DFT results

polar orthorhombic (Pca21) Hf0.5Zr0.5O2 with Ce on 18.8% of the cation sites, stress-free, one quasi-random Hf13Zr13Ce6O64 cell by r2SCAN+rVV10 -> volume per cation site 35.00 Å³, mean polar displacement of the anions from their fluorite sites 0.248 Å
PH3/Si(100) adsorption system, bare p(2×2) substrate with buckled dimers, non-dissociative adsorption, θ = 0.85 nm⁻² by r2SCAN+rVV10 -> shortest bond from adsorbate P to surface Si 2.29 Å, largest change in P-H bond length on adsorption -0.012 Å
•Si≡(Ge,O,Si) dangling bond near the interface of the HfO2/SiO2/Si0.75Ge0.25(001) stack with the Si0.75Ge0.25 strained to Si, 0.6 Å into the Si0.75Ge0.25 from interface 1, the upper (001) face of Si0.75Ge0.25 against SiO2, total charge 0, reaction: Si-H + H2O → Si-OH + H2 by HISS (remark: one path at one site in one model; the molecule starts bonded to another atom; not checked against measurements) -> energy of the initial state relative to the neutral passivated site alone and H2O in the gas -1.59 eV
quartz (silica) in P3_221, As replacing Si neighboring H at an interstitial site, M_tot = 1 μ_B at q = -1, M_tot = 0 μ_B at q = -2, metastable state at q = -2 by HISS (remark: it has rearranged away from the named sites; one charge is never the lowest (negative U); the pair isn't bound at some charges; such values missed their lab check) -> relaxation energy (charge -1, from the geometry of charge -2) 1.27 eV, Huang Rhys factor (charge -1, from the geometry of charge -2) 52, effective phonon energy (charge -1, along the -1/-2 configuration coordinate) 19 meV, relaxation energy (charge -2, from the geometry of charge -1) 1.36 eV, Huang Rhys factor (charge -2, from the geometry of charge -1) 51, effective phonon energy (charge -2, along the -1/-2 configuration coordinate) 21 meV
β-Si3N4(0001) surface terminated with 6.0 OH nm⁻² and 6.0 NH nm⁻², reaction N-H* + Hf(NMe2)4 → N-Hf(NMe2)3* + HNMe2 (Hf(NMe2)4 = tetrakis(dimethylamido)hafnium), in-plane cell area 1.50 nm², pressure of the gas 10 Pa by transition-state theory on r2SCAN+rVV10 (remark: this method missed its lab check on sticking probabilities; an upper limit; from a constrained structure, not a true saddle; the slab has a lower form; with estimated vibrations) -> log10 of the prefactor of the reaction from the adsorbed state in s⁻¹ (250 °C) 13.9, log10 of the rate constant of the reaction from the adsorbed state in s⁻¹ (250 °C) 7.2
gaseous VO2(OH), name: hydroxodioxovanadium by ωB97M-V//ωB97X-D3(BJ) -> O 2p share of the orbital emptied by vertical ionization 98 %, root-mean-square radius of the orbital emptied by vertical ionization 1.5 Å
P-3m1 Pt2Al3(01-12) with one adsorbed N atom per cell, slab supercell with a 151 Å² surface area per side by r2SCAN + Boltzmann transport (remark: this method missed its lab check on pure metals) -> diffuseness 1 - p of electron scattering (share of drift momentum lost, 0 if specular) 0.726, added resistivity times thickness per surface of a thick film (averaged over current directions) 20.96 μΩ cm nm, added resistivity times thickness per surface of a thick film (current along [2-1-10]) 14.40 μΩ cm nm, added resistivity times thickness per surface of a thick film (current along [01-1-1]) 27.57 μΩ cm nm, diffuse-scattering cross-section per defect 31.3 Å², rise in resistivity times thickness over the clean surface's, scaled to one defect per nm² 9.04 μΩ cm nm
O-site N in amorphous Ga-Zn mixed oxide ([Ga]:[Zn] = 1:2), parent site O, CN = 4: Ga 1.87 Å, Zn 1.99 Å, Zn 2.20 Å, Zn 2.21 Å, Fermi level: CBM, references: ½N2, ½O2 by HSE06 (relaxed in HSE06) (remark: a learned potential made the glass; not checked against measurements, and a related check on crystals missed; one site in one model) -> formation energy (charge +1) 6.04 eV, formation energy (charge 0) 4.22 eV, formation energy (charge -1) 3.10 eV
bixbyite In2O3 in Ia-3, N on O's site, charge +2, C1 symmetry by RPBE at r2SCAN's lattice -> bond length N-O (at the defect) 1.415 Å
ordered Hf0.5Zr0.5O2 in Cmmm, Bi replacing Zr by r2SCAN with HSE06 band edges (remark: this method missed its lab check) -> highest stable charge 1 e, lowest stable charge -1 e
gaseous MoMe(CO), name: carbonyl(methyl)molybdenum by binary-encounter-Bethe (BEB) theory on Hartree-Fock orbitals with an ωB97M-V threshold (remark: not checked against measurements; Hartree-Fock's electronic state may differ from DFT's) -> total electron-impact ionization cross section at 8 eV 0.0689 Å², total electron-impact ionization cross section at 10 eV 0.443 Å², total electron-impact ionization cross section at 12 eV 1.35 Å², total electron-impact ionization cross section at 15 eV 2.83 Å², total electron-impact ionization cross section at 20 eV 5.18 Å², total electron-impact ionization cross section at 30 eV 8.45 Å²
hydroxylated α-Al2O3(0001) slab carrying 15.3 bridging OH groups per square nanometer of surface, Sn atom (in F3Sn; bonded to 3 F, and to 2 O of the surface) of reacted SnF4 (split into F3HOSn (with OH from the slab, on O) and F (on Al)), adsorption density 0.73 nm⁻² by HSE06 ΔSCF on r2SCAN+rVV10 geometries (remark: its lab check passed, but had no case like this; its calibration, in a metal, may not carry over; other products may be lower; less sure, as electrons probably drifted into a level that the hole pulls down) -> core-level Sn 3d5/2 binding energy (from the vacuum level of the adsorbate-free surface, calibrated to one measured line) 492.34 eV
single W adatom on a free-standing pristine 1T-HfS2 monolayer by RPBE on r2SCAN+rVV10 geometries (remark: the same calculation in r2SCAN+rVV10 missed its lab check; may not be converged) -> binding energy (at its deepest site, against the free atom, positive if bound) 4.07 eV, energy relative to the free atom (at the transition state for passing through) -1.81 eV
reaction tmeda* → CH3N(CH3)CH2CHN(CH3)CH3* + H* on Si-terminated NiSi2(111), tmeda: tetramethylethylenediamine by r2SCAN+rVV10//rev-vdW-DF2 (remark: the same calculation in rev-vdW-DF2 missed its lab check; the barrier may be too low, as DFT didn't follow the whole path) -> activation barrier from the adsorbed reactant 1.61 eV, energy of the transition state relative to the gas-phase reactant -0.12 eV
free-standing (-111) slab of monoclinic (P21/c) HfO2 with 6 cation layers, bare, doped with 1 Nb for Hf and 1 N for O per 44 Å² cell, dopants in the second cation layer by LDA on r2SCAN+rVV10 geometries (remark: the same calculation in r2SCAN+rVV10 missed its lab check) -> segregation energy from the film's middle (negative if favorable) -0.185 eV per Nb
amorphous InGaZnO4 of low density (4.75 g/cm³), Ga atom (with a share of the trapped electrons; neighbours O at 1.82, 1.91 and 2.03 Å; nearest metal Zn at 2.49 Å; 2.35 Å from the defect) at an O vacancy (charge 0; the missing O was bonded to 2 Ga and 1 Zn; nearest metals Ga at 2.1 Å, Ga at 2.4 Å, Zn at 2.6 Å, In at 3.6 Å and In at 3.6 Å) by LAK ΔSCF on r2SCAN geometries (remark: not checked against measurements; a learned potential made the glass) -> core-level Ga 2p binding-energy shift (relative to its element's mean in the defect-free film) -0.03 eV